Formula & Case & Functional & Remark & eQV_zz/h (⁶⁷Zn) [MHz] & Voronoi atomic spin population ρ [electrons] \\
\hline
Si & Zn–Al defect pair (Zn$_{\mathrm{Si}}$–Al$_{\mathrm{Si}}$), charge 0, spin 1/2, about Cs symmetry, nucleus: Zn with 3 Si at 2.32 to 2.39 Å and 1 Al at 2.88 Å, part of the defect, 2.39 Å from the atom with the most spin & DD-PBE0 on HSE06 geometries & the cell is far too small for this state & 57.2 & 0.072 \\